r2SCAN run on hexagonal CaNi4B (#191), (10-10) surface, NSP calculation finished: surface energy = 1.92 J/m2
r²SCAN+U run on orthorhombic CuMg24Zn4V3O32 (#71) (remark: the magnetic order is undecided) finished: largest atomic moment = 2.21 μB, magnetisation = 0.04 T, lead of parallel spins over the best other order = -38 meV per magnetic atom
HSE06 with spin-orbit coupling where it matters, over all directions run on tetragonal Si4P2S5 (#132), carriers: electrons finished: electron effective mass = 3.29 m_e
r2SCAN run on tetragonal CuRh2O4, (101) surface finished: surface energy = 1.46 J/m2